amorphous InGaZnO4 with a low mass density of 4.75 g cm⁻³, O atom (bonded to 1 In and 2 Zn; 3.99 Å from the defect) at interstitial H (charge -1; as H on metal; nearest metals Ga at 1.6 Å, Ga at 3.3 Å, Zn at 3.5 Å, Zn at 3.5 Å and Ga at 3.6 Å)
functional: LAK on r2SCAN geometries
remark: such values missed their lab check; a learned potential made the glass; usually not the lowest form at this charge; includes a lasting rearrangement of the glass
¹⁷O C_Q: 4.32 MHz

bare β-Si3N4(10-10), surface Si atom (bonded to 3 N, and to F of the adsorbate; 0.4 Å above the adsorbate-free surface's top heavy atom) beside reacted HF (split into F (on Si) and H (on N)), coverage 0.76 per nm²
functional: r2SCAN ΔSCF on r2SCAN+rVV10 geometries
remark: its lab check passed, but had no case like this; other products may be lower
silicon 2p3/2 ionisation energy referred to the adsorbate-free surface's vacuum level after calibration against a single measured line: 108.24 eV
Si 2p3/2 core-level shift with respect to the substrate line: 0.85 eV
Si 2p3/2 CLS in the initial-state approximation, relative to the substrate peak: 0.40 eV
Si 2p3/2 final-state shift vs. the substrate line: 0.45 eV

a single Rh adatom at a B step (with a triangular microfacet), with Sn in every second site of its edge, of Rh(111)
functional: r2SCAN+rVV10
remark: the adatom is metastable, as it's lower once it enters or rearranges the surface; the slab's magnetism may be an artefact; the added element's arrangement is assumed
total-energy difference, adatom at the base of the step minus adatom on the terrace: -0.879 eV

w-aluminium nitride, nearest-neighbor Si(Al)–O(N) pair, in the q = 0 charge state
functional: r²SCAN
remark: such values missed their lab check, which had only other elements
initial-state Al 2p core-level shift ΔEB with respect to the perfect crystal for the atom at 2.1 Å from the defect centre: 0.22 eV
initial-state Al 2p core-level shift ΔEB with respect to the perfect crystal for the atom at 2.2 Å from the defect centre: 0.21 eV
initial-state Al 2p core-level shift ΔEB with respect to the perfect crystal for the atom at 2.3 Å from the defect centre: 0.04 eV
initial-state Al 2p core-level shift ΔEB with respect to the perfect crystal for the atom at 2.9 Å from the defect centre: 0.22 eV
initial-state Al 2p core-level shift ΔEB with respect to the perfect crystal for the atom at 3.3 Å from the defect centre: 0.22 eV
initial-state Al 2p BE shift vs. the perfect crystal (avg. of 3 atoms, 4.1 Å from defect center): -0.06 eV

Ru(tmm)(CO)3 adsorbed on Ru(0001), tmm: trimethylenemethane
functional: RPBE//rev-vdW-DF2
remark: the same calculation in rev-vdW-DF2 missed its lab check on binding energies; some starts fell apart, so it may be short-lived
Gibbs adsorption energy within the harmonic approximation at 200 °C and 10 Pa: 0.26 eV
Gibbs adsorption energy within the harmonic approximation at 300 °C and 10 Pa: 0.55 eV
Gibbs adsorption energy within the harmonic approximation at 400 °C and 10 Pa: 0.84 eV

Al atom inserted into amorphous Ru70Ta30, atom relaxed after insertion at the largest voids, unweighted mean over sites
functional: RPBE on r2SCAN geometries
remark: the same calculation in r2SCAN missed its lab check; a learned potential made the glass; single hops understate the barrier to diffusion
energy barrier of the most facile single hop: 1.23 eV

copper dialuminide (CuAl2) (I4/mcm), P trapped at a vacancy of Al, P adjacent to 2 Cu and 4 Al
functional: r²SCAN
minimum P-Cu distance: 2.38 Å
minimum P-Al distance: 2.44 Å
off-center displacement of P from the vacancy at the nearest ideal Al site: 0.89 Å

gaseous Ti(C5Me5)(OMe), name: methoxo(pentamethylcyclopentadienyl)titanium
functional: PBE0-D3(BJ)//ωB97X-D3(BJ)
remark: not checked against measurements
vertical ionization energy: 5.53 eV
adiabatic ionisation energy: 5.44 eV
VEA: 0.03 eV

wz-GaN, (0001)-oriented film, 0% biaxial strain
functional: G0W0@r2SCAN on r2SCAN+rVV10 geometries
remark: the same calculation in HSE06 missed its lab check
calculated VBM–CBM gap: 3.6 eV

silanol-terminated SiO2(101) in the α-cristobalite structure, αOH = 4.9 OH/nm² (single silanols only), reaction In-O-H* + Hf(NMe2)4 → In-O-Hf(NMe2)3* + HNMe2 (next cycle's ligand exchange; following O-H* + InMe3 → O-InMe2* + CH4 and then O-InMe2* + H2O → O-InMe(OH)* + CH4 and then O-InMe(OH)* + H2O → O-In(OH)2* + CH4; the grafted In is bonded to one O and one OH of the surface), 1.63 nm² simulation cell
functional: RPBE//r2SCAN+rVV10
remark: r2SCAN+rVV10 missed its lab check on barriers; a barrierless path may exist; a lower path may exist
activation barrier relative to the adsorbed state: 0.23 eV
transition-state energy relative to the separated reactants: -0.06 eV
activation energy of the reverse reaction starting from the adsorbed products: 1.12 eV
overall reaction barrier, maximum energy rise from any state to a subsequent state, including product desorption: 0.35 eV

hydroxylated monoclinic ZrO2(-111), with 4.5 bridging OH per nm², band of the skeletal bend at Zr bonded to seven O (mixed with the skeletal bend at Mo bonded to Cl and four O; 3 modes per cell) at the reacting site after the step O-H* + MoO2Cl2 → O-MoO2Cl* + HCl, 1.3 nm² cell
functional: GGA-PBEsol
remark: not checked against measurements; the product may have lower forms; less sure, as it couples to atoms that were held
IR intensity per cell with the field normal to the surface: 20 km/mol

CuSrP (P6_3/mmc), r2SCAN-relaxed structure
functional: GGA-PBEsol
remark: it has a gap, or nearly one, in some functional, so may be no metal
product of bulk resistivity and electron mean free path for current along a, with constant mean free path: 87.9 ×10⁻¹⁶ Ω m²
c-axis ρ₀λ figure of merit in the constant-mean-free-path approximation: 284 ×10⁻¹⁶ Ω m²
ρλ (constant λ, from direction-averaged σ): 114 ×10⁻¹⁶ Ω m²

gas-phase reaction Zr(N(CH3)2)4 + cyclo[OSiH2OSiH2] → Zr(OSiH2OSiH2N(CH3)2)(N(CH3)2)3, second reactant: a molecular model of a siloxane ring of two Si; surface modeled: silica
functional: transition-state theory with Eckart tunneling on r2SCAN-D4//ωB97X-D3(BJ)
remark: not checked against measurements; in ωB97M-V at 300 °C it's limited by collisions, so only an upper bound; overstated, as the saddle lies below the reactants
log₁₀ of the rate coefficient in cm³ molecule⁻¹ s⁻¹ at 100 °C in the high-pressure limit: -9.6
log₁₀ of the rate coefficient in cm³ molecule⁻¹ s⁻¹ at 200 °C in the high-pressure limit: -9.5
log₁₀ of the rate coefficient in cm³ molecule⁻¹ s⁻¹ at 300 °C in the high-pressure limit: -9.5
log₁₀ of the rate coefficient in cm³ molecule⁻¹ s⁻¹ at 400 °C in the high-pressure limit: -9.4

Si(100)-(2×1), with one NH2 and one H on each dimer, and every NH2 on the same side of the row, band of the wag of NH2 bonded to Si (mixed with the Si-N stretch of NH2 bonded to Si; 4 modes per cell) at the reacting site before the step N-H* + MoO2Cl2 → N-MoO2Cl* + HCl, 1.2 nm² cell
functional: r2SCAN+rVV10
intensity-weighted centroid of the harmonic frequencies: 532 cm^-1
harmonic wavenumber after deuteration (H → D): 427 cm^-1

Si substituting for Ru at the Σ3 (112)[1-10] symmetric tilt grain boundary in CsCl-type RuAl, 1.15 solute atoms per nm²
functional: LAK + Landauer transport
remark: the same calculation in r2SCAN missed its lab check on pure metals' clean boundaries; may not be converged
ΔγGB (specific resistance change from the clean GB): 0.228 fΩ m²
ASR (area-specific resistance): 0.925 fΩ m²
mean electron reflectivity: 55.8 %
conductance per area from the Landauer formula: 0.6032 ×10¹⁵ S/m²

an N vacancy near the interface of SiO2 on GaN(1-100), 1.8 Å into the GaN from interface 2, at a site bonded to 4 Ga
functional: HSE
remark: one site in one model; one charge is only metastable; not converged with the cell's size; this method missed its lab check; includes rebonding
vertical trap level above EV of GaN, charge state -2 → -1: 3.55 eV
relaxation energy after the vertical transition from charge -2 to -1: 1.25 eV
mass-weighted distortion ΔQ (-1/-2): 9.2 amu^½ Å

interstitial chlorine in amorphous In2O3, at a site where it rests at charge -1 as a chloride ion, with Cl bonded to In at 2.67 Å, In at 2.84 Å, In at 2.87 Å, In at 2.88 Å, Fermi level at the conduction band minimum, against ½Cl2
functional: HSE
remark: a learned potential made the glass; not checked against measurements; one site in one model
energy of formation for charge state -1: -0.33 eV

Ruddlesden-Popper Sr2TiO4 with 2 Ba for Sr in 4 formula units, lowest arrangement found, stress-free, space group Pmma
functional: r2SCAN+rVV10
remark: not checked against measurements
O character of the VBM: 0.95
proportion of the conduction band edge derived from titanium states: 0.95

the aqueous cleavage of the Si-N bond of Si(NH2)2-NH in the ring Si(NH2)2NH(SiH2NH)2 (a cluster model of silicon nitride) by HF2⁻, 3 further explicit waters, etchant at 1 mol/L, associative path
functional: ωB97M-V/SMD//B3LYP-D4
remark: this method missed its lab check
Gibbs free energy of the product complex relative to the separated reactants at 25 °C: -64.0 kJ mol⁻¹

vacant O site in amorphous In–Ga–Zn oxide (In:Ga:Zn = 3:1:2), average of 3 sites, O surrounded by 2 In + 1 Ga
functional: HSE
remark: a learned potential made the glass; not checked against measurements
Ea,min (single vacancy hop, q = +2): 0.64 eV

zinc–tin neutral-atom pair in isolation, state: lowest found, energy reference: free atoms
functional: scalar-relativistic CCSD(T)
remark: not checked against measurements
E_int at R = 1.4 Å: 27.49 eV
E_int at R = 1.5 Å: 17.84 eV
E_int at R = 1.6 Å: 11.54 eV
E_int at R = 1.8 Å: 4.600 eV
E_int at R = 2 Å: 1.496 eV
E_int at R = 2.2 Å: 0.140 eV

α-aluminum(III) oxide, point defect Cu(Al), charge 0, spin 1, about C3 symmetry, nucleus: Cu with 6 O at 1.93 to 2.00 Å, part of the defect and with the most spin
functional: DD-PBE0 on HSE06 geometries
remark: not checked against measurements
⁶³Cu NQCC (eQV_zz/h): 0.11 MHz

hafnium(IV) silicate (HfSiO4) (I4_1/amd), nearest-neighbor H(i)–v(Si) pair, in the q = -3 charge state
functional: r²SCAN
q_Bader(O) for one atom 1.3 Å from the defect center: -1.33 e
q_Bader(O) for one atom 1.8 Å from the defect center: -1.20 e
q_Bader(O) for one atom 1.9 Å from the defect center: -1.20 e
q_Bader(O) for one atom 2.0 Å from the defect center: -1.18 e
q_Bader(Hf) for one atom 2.7 Å from the defect center: 2.71 e
q_Bader(Hf) for one atom 2.9 Å from the defect center: 2.69 e

one zinc atom incorporated on the silicon sublattice in the outermost plane of the silicon-terminated (111) face of NiSi2
functional: rev-vdW-DF2
perpendicular height of zinc measured from the outermost atoms of the clean surface: 0.07 Å
Zn offset from the lattice site: 0.07 Å
d_min(Zn–Ni): 2.43 Å
d_min(Zn–Si): 2.66 Å
Bader charge of the zinc atom: 0.28 e
maximum host-atom displacement Δr_max: 0.07 Å